{"compound": "the reaction CH2CH(O)CCH* → CHCCH(CH)O* + H* on Rh(100)", "method": "optB88-vdW//rev-vdW-DF2", "remark": "the same calculation in rev-vdW-DF2 missed its lab check", "forward barrier Ea,fwd, referenced to the adsorbed reactant [eV]": 0.56}
{"compound": "(CH3)3CNH2(ads) → CH3C(CH2)(CH3)NH2(ads) + H(ads) on MeCp-covered Ru(0001) (1.9 MeCp/nm²)", "system": "1.59 nm² cell", "method": "r2SCAN+rVV10//rev-vdW-DF2", "remark": "the same calculation in rev-vdW-DF2 missed its lab check on clean surfaces' barriers", "forward barrier Ea,fwd, referenced to the adsorbed reactant [eV]": 0.70}
{"compound": "the reaction Zr(CH3)CpCl2* → ZrCpCl2* + CH3* on Al-terminated D023-ZrAl3(110)", "method": "rev-vdW-DF2", "remark": "this method missed its lab check", "forward barrier Ea,fwd, referenced to the adsorbed reactant [eV]": 0.05}
{"compound": "Ni(C2H4)Cl* dissociation to NiCl* + C2H4* on NiAl(100)-Al", "method": "rev-vdW-DF2", "remark": "this method missed its lab check", "forward barrier Ea,fwd, referenced to the adsorbed reactant [eV]": 0.58}